Computed values

r2SCAN on r2SCAN+rVV10 geometries gives a Cl atom (in Cl3Ti; bonded to Ti, and to La of the surface; accepting 2 H bonds from O; one of 2 alike) of the adsorbed product of the step O-H* + TiCl4 → O-TiCl3* + HCl on (0001)-oriented hexagonal La₂O₃ with a hydroxylated surface carrying 10.0 OH sites per nm² (coverage 0.83 × 10¹⁴ cm⁻²) (remark: one of several forms of this termination; the surface is metastable, as it has a lower form; the product may have lower forms; a little less sure, as it converged slowly) a final-state partial charge on Cl from Bader analysis, including the charge of the core hole of 0.02 e and a number of electrons gained by the adsorbate on core-hole formation from Bader analysis, which overestimates the charge transfer of 0.24.

r2SCAN on r2SCAN+rVV10 geometries predicts that a Cl atom (in CH3Cl2Si; bonded to Si, and to Ti of the surface; one of 2 alike) of reacted SiMeCl3 (split into CH3Cl2Si (on Si and Ti) and Cl (on Ti)) on pristine C54 TiSi₂(001) (coverage 0.64 × 10¹⁴ cm⁻²) (remark: the thin slab distorts; the surface is metastable, as it has a lower form; other products may be lower) has an atoms-in-molecules (AIM) charge on Cl in the ground state of -0.77 e, a final-state partial charge on Cl from Bader analysis, including the charge of the core hole of -0.11 e and a number of electrons gained by the adsorbate on core-hole formation from Bader analysis, which overestimates the charge transfer of 0.51.

r2SCAN on r2SCAN+rVV10 geometries predicts that a Cl atom (in C6H18Cl2GeSbSi2; bonded to Ge; accepting an H bond from O; one of 2 alike) of the adsorbed product of the step O-GeCl3* + Sb(SiMe3)3 → O-GeCl2(Sb(SiMe3)2)* + SiMe3Cl (earlier: GeCl4 binds at O-H and loses Cl as HCl) on (101) face of alpha-cristobalite SiO₂ carrying 4.9 hydroxyls per square nanometre as single silanols (coverage 0.61 × 10¹⁴ cm⁻²) (remark: the product may have lower forms) has an atoms-in-molecules (AIM) charge on Cl in the ground state of -0.56 e.

r2SCAN on r2SCAN+rVV10 geometries predicts that a Cl atom (in Cl3Ti; bonded to Ti, and to W of the surface; one of 2 alike) of the adsorbed product of the step TiCl4 → TiCl3* + Cl* on clean W(110) surface (coverage 0.88 × 10¹⁴ cm⁻²) (remark: the product may have lower forms) has an atoms-in-molecules (AIM) charge on Cl in the ground state of -0.62 e, a final-state partial charge on Cl from Bader analysis, including the charge of the core hole of -0.07 e, a number of electrons gained by the adsorbate on core-hole formation from Bader analysis, which overestimates the charge transfer of 0.61 and an initial-state ΔBE(Cl 2p3/2) range across like atoms (max − min) of 0.17 eV.

r2SCAN on r2SCAN+rVV10 geometries predicts that a Cl atom (bonded to Ta, and to Co of the surface; one of 2 alike) of intact adsorbed TaCl5 on clean Co(0001) surface (coverage 1.19 × 10¹⁴ cm⁻²) has an atoms-in-molecules (AIM) charge on Cl in the ground state of -0.55 e, a final-state partial charge on Cl from Bader analysis, including the charge of the core hole of -0.03 e and a number of electrons gained by the adsorbate on core-hole formation from Bader analysis, which overestimates the charge transfer of 0.71.

r²SCAN gives Cl trapped at a vacancy of C in Mo2C in Pbcn (Cl next to 6 Mo) a q_Bader(Cl) of -1.02 e and a chlorine atomic volume V from Bader partitioning of 13.4 Å³.

r2SCAN on r2SCAN+rVV10 geometries predicts that a Cl atom (bonded to Al of the surface; accepting 2 H bonds from O) of reacted SiMe3Cl (split into C3H9Si (on O) and Cl (on Al)) on hydroxyl-covered α-Al₂O₃(11̄02) bearing 4.1 bridging and 4.1 terminal OH per nm² (coverage 0.82 × 10¹⁴ cm⁻²) (remark: other products may be lower) has an atoms-in-molecules (AIM) charge on Cl in the ground state of -0.78 e, a final-state partial charge on Cl from Bader analysis, including the charge of the core hole of 0.01 e and a number of electrons gained by the adsorbate on core-hole formation from Bader analysis, which overestimates the charge transfer of 0.17.

r2SCAN on r2SCAN+rVV10 geometries predicts that a Cl atom (in Cl4W; bonded to W, and to Ni of the surface; Cl-W 2.31 Å, Cl-surface Ni 2.29 Å) of reacted WCl5 (split into Cl4W (on Ni and Si) and Cl (on Si)) on bare (010) surface of NiSi (space group Pnma, b < a and b < c) (coverage 0.89 × 10¹⁴ cm⁻²) (remark: the thin slab distorts; the surface is metastable, as it has a lower form; other products may be lower) has an atoms-in-molecules (AIM) charge on Cl in the ground state of -0.52 e, a final-state partial charge on Cl from Bader analysis, including the charge of the core hole of -0.03 e and a number of electrons gained by the adsorbate on core-hole formation from Bader analysis, which overestimates the charge transfer of 0.74.